First-principles data

the aqueous cleavage of the Ge-Si bond of GeH2(SiH3)-SiH3 (a cluster model of SiGe) by acid hydrolysis with H3O⁺, 3 further explicit waters, etchant at 1 mol/L, direct path with no adduct; LC-ωPBE-D3(BJ)/SMD//B3LYP-D4 (remark: this method missed its lab check); Gibbs energy of the reactant complex relative to the separated reactants (25 °C): 34.4 kJ/mol; Gibbs energy of the transition state relative to the separated reactants (Ge-O forms, Ge-Si breaks and 2 H transfers, 25 °C): 210.9 kJ/mol; Gibbs energy of the product complex relative to the separated reactants (25 °C): 42.0 kJ/mol
the aqueous cleavage of the Si-N bond of Si(OH)2-NH in the ring Si(OH)2NH(SiH2NH)2 (a cluster model of silicon nitride) by HF, 3 further explicit waters, etchant at 1 mol/L, associative path; ωB97M-V/SMD//B3LYP-D4 (remark: this method missed its lab check); Gibbs energy of the reactant complex relative to the separated reactants (25 °C): 27.0 kJ/mol; Gibbs energy of the first transition state relative to the separated reactants (Si-F forms, 25 °C): 39.3 kJ/mol; Gibbs energy of the intermediate relative to the separated reactants (adduct, 25 °C): -9.3 kJ/mol; Gibbs energy of the second transition state relative to the separated reactants (Si-N breaks, 25 °C): -7.1 kJ/mol; Gibbs energy of the product complex relative to the separated reactants (25 °C): -43.5 kJ/mol
the aqueous cleavage of the Si-Br bond of Si(SiH3)3-Br (a cluster model of silicon after a halogen's etch) by F⁻, 3 further explicit waters, etchant at 1 mol/L, associative path; r2SCAN-D4/SMD//B3LYP-D4 (remark: this method missed its lab check); Gibbs energy of the reactant complex relative to the separated reactants (25 °C): 51.0 kJ/mol; Gibbs energy of the intermediate relative to the separated reactants (adduct, 25 °C): -28.7 kJ/mol; Gibbs energy of the product complex relative to the separated reactants (25 °C): -34.3 kJ/mol
ethylenediamine-assisted reaction Si(OH)3-OSiH3 + H2O (aq, Si-O cleavage, SiO2 cluster model), associative pathway, 3 additional explicit waters, etchant concentration 1 mol/L; r2SCAN-D4/SMD//B3LYP-D4 (remark: this method missed its lab check); Gibbs energy of the reactant complex relative to the separated reactants (25 °C): -11.9 kJ/mol; Gibbs energy of the first transition state relative to the separated reactants (Si-O forms and 2 H transfers, 25 °C): 34.4 kJ/mol; Gibbs energy of the intermediate relative to the separated reactants (adduct, 25 °C): 22.3 kJ/mol; Gibbs energy of the second transition state relative to the separated reactants (Si-O breaks, 25 °C): 41.7 kJ/mol; Gibbs energy of the product complex relative to the separated reactants (25 °C): -7.0 kJ/mol
Ta-N bond breaking by aqueous HF etchant on surface-oxidized Ta nitride (surface cluster model TaO(OH)2-NHTaO(OH)2), explicit solvation by 3 further H2O, 1 mol dm⁻³ etchant, mechanism in which the metal first coordinates the new ligand; ωB97M-V/C-PCM//B3LYP-D4 (remark: this method missed its lab check; includes the metal's uptake of water; the metal may hold too few waters; forms with a further bridge, which can be much lower, were left out); Gibbs energy of the reactant complex relative to the separated reactants (25 °C): -98.9 kJ/mol; Gibbs energy of the first transition state relative to the separated reactants (Ta-F forms and H transfer, 25 °C): 18.2 kJ/mol; Gibbs energy of the intermediate relative to the separated reactants (with the bond whole and a new group other than water on the metal, 25 °C): -119.1 kJ/mol; Gibbs energy of the second transition state relative to the separated reactants (Ta-N breaks, 25 °C): 53.4 kJ/mol; Gibbs energy of the product complex relative to the separated reactants (25 °C): -218.1 kJ/mol
Zr–N bond cleavage in ZrF3-NHZr(OH)3 (a cluster model of an oxidized zirconium nitride surface) by OH⁻ in aqueous solution, 3 additional explicit water molecules, 1 M etchant, hydrolysis; r2SCAN-D4/SMD//B3LYP-D4 (remark: this method missed its lab check; includes the metal's uptake of water; the metal may hold too few waters; forms with a further bridge, which can be much lower, were left out); Gibbs energy of the reactant complex relative to the separated reactants (25 °C): -184.2 kJ/mol; Gibbs energy of the transition state relative to the separated reactants (Zr-N breaks, 25 °C): -143.4 kJ/mol; Gibbs energy of the product complex relative to the separated reactants (25 °C): -243.7 kJ/mol
the aqueous cleavage of the Si-O bond of Si(OH)2(O⁻)-OSiH3 (a cluster model of SiO2 in an alkali) by HF, 3 further explicit waters, etchant at 1 mol/L, associative path; LC-ωPBE-D3(BJ)/SMD//B3LYP-D4 (remark: this method missed its lab check); Gibbs energy of the reactant complex relative to the separated reactants (25 °C): -45.4 kJ/mol; Gibbs energy of the first transition state relative to the separated reactants (Si-F forms, 25 °C): -22.0 kJ/mol; Gibbs energy of the intermediate relative to the separated reactants (adduct, 25 °C): -33.5 kJ/mol; Gibbs energy of the second transition state relative to the separated reactants (Si-O breaks, 25 °C): 3.0 kJ/mol; Gibbs energy of the product complex relative to the separated reactants (25 °C): -33.0 kJ/mol
the aqueous cleavage of the Si-O bond of SiF3-OSi(OSiH3)3 (a cluster model of SiO2) by H3PO4, 3 further explicit waters, etchant at 1 mol/L, associative path; r2SCAN-D4/SMD//B3LYP-D4 (remark: this method missed its lab check); Gibbs energy of the reactant complex relative to the separated reactants (25 °C): 14.2 kJ/mol; Gibbs energy of the first intermediate relative to the separated reactants (adduct, 25 °C): 7.6 kJ/mol; Gibbs energy of the second intermediate relative to the separated reactants (adduct, 25 °C): 34.4 kJ/mol; Gibbs energy of the third transition state relative to the separated reactants (Si-O breaks, 25 °C): 43.0 kJ/mol; Gibbs energy of the product complex relative to the separated reactants (25 °C): 21.3 kJ/mol